Simulation summary

Compound	Symmetry	Case	Method	Result
Zr2O	P-31m	-	r2SCAN+rVV10	density ρ 6.97 g/cm^3; cohesive energy 6.97 eV per atom; DOS at the Fermi level 0.335 per eV per atom
inverse Heusler Fe2CoSi	F-43m	-	r2SCAN meta-GGA	density ρ 7.65 g/cm^3; energy relative to competing phases 13 meV per atom; cohesive energy 5.00 eV per atom; DOS at the Fermi level 0.56 per eV per atom
Pr17Dy6InO36	P1	-	r2SCAN meta-GGA	density ρ 6.68 g/cm^3; energy relative to competing phases 17 meV per atom
Bi2La4O	P4/nmm	-	r2SCAN+rVV10	density ρ 7.90 g/cm^3; energy relative to competing phases 53 meV per atom; cohesive energy 5.19 eV per atom; DOS at the Fermi level 0.80 per eV per atom
Fe2Co2Al	R-3m	-	r2SCAN meta-GGA	density ρ 7.34 g/cm^3; energy relative to competing phases 40 meV per atom; cohesive energy 4.76 eV per atom; DOS at the Fermi level 0.41 per eV per atom
Zr31InGa16	Fmm2	-	r2SCAN meta-GGA	density ρ 6.89 g/cm^3; energy relative to competing phases 24 meV per atom; cohesive energy 5.19 eV per atom; DOS at the Fermi level 0.82 per eV per atom
SrNdCuGaO5	Cm	-	r2SCAN meta-GGA	density ρ 6.18 g/cm^3; energy relative to competing phases 26 meV per atom
GaInO3 II	-	-	r2SCAN+rVV10	density ρ 6.74 g/cm^3; energy relative to competing phases -5 meV per atom; cohesive energy 4.85 eV per atom
V2TaF	Cmcm	nonmagnetic calculation	r2SCAN meta-GGA	density ρ 8.87 g/cm^3; cohesive energy 4.80 eV per atom; DOS at the Fermi level 1.043 per eV per atom
Ga3Cu2Nd3	Cmcm	-	r2SCAN meta-GGA	density ρ 7.35 g/cm^3; energy relative to competing phases 13 meV per atom; DOS at the Fermi level 0.69 per eV per atom
AlInCu2SeS3	P1	-	r2SCAN meta-GGA	density ρ 4.50 g/cm^3; energy relative to competing phases 26 meV per atom; cohesive energy 3.90 eV per atom
MgSc2C	R-3m	nonmagnetic calculation	r2SCAN meta-GGA	density ρ 2.72 g/cm^3; cohesive energy 4.79 eV per atom; DOS at the Fermi level 0.683 per eV per atom